First-principles data

We ran SevenNet-0+D3(BJ) (machine-learned potential) on α-salt of tartar (P6$_3$/mmc) (+3% uniaxial strain along [0001]) and found that its energy relative to the unstrained cell is 0.822 meV/atom and its uniaxial stress, positive in tension is 0.537 GPa.
Experiment gives BiSe (P-3m1) a formation enthalpy of -44 kJ/mol (298.15 K, solution calorimetry). When hexagonal bismuth monoselenide (BiSe) (P6$_3$mc) is calculated with PBE+D3(BJ), the energy of formation is -0.01 eV/atom.
We ran MACE-MPA-0 (machine-learned potential) on Ni₂AsBr (No. 115) (remark: without LO-TO splitting) and found that its top optical phonon is 234 cm-1.
We ran PBE+D3(BJ) on tetragonal tungsten diphosphide (WP$_2$) (I4/mmm) (on the lattice of WAs2) and found that its mean distance to the nearest neighbour is 2.569 Å and its mean distance from the P site to its 4 nearest neighbours is 2.569 Å.
We ran SevenNet-0+D3(BJ) (machine-learned potential) on Ti5SiN8 (F-43m) and found that its shear modulus (Hill average) is 88.23 GPa, its Young's modulus (Hill average) is 236.1 GPa, its elastic constant C11 is 340.7 GPa, its elastic constant C12 is 194.2 GPa, its elastic constant C44 is 99.88 GPa and its Poisson's ratio (Hill average) is 0.338.
We ran SevenNet-0 (machine-learned potential) on Zr2CN (P4/mmm) (at 8 GPa) and found that its volume is 12.4 Å³/atom.
When tetragonal MgAlCH (P4/mmm) (-1.5% uniaxial strain along [110]) is calculated with SevenNet-0 (machine-learned potential) (remark: doubtful: it relaxed to a cell whose proportions differ from the given one's by over 8%; without LO-TO splitting), the top optical phonon is 1186 cm-1.
When cubic TiNb$_3$Li$_4$ (Im$\bar{3}$m) is calculated with MACE-MPA-0 (machine-learned potential), the lowest optical phonon at the zone centre (negative if imaginary) is 15.82 cm⁻¹.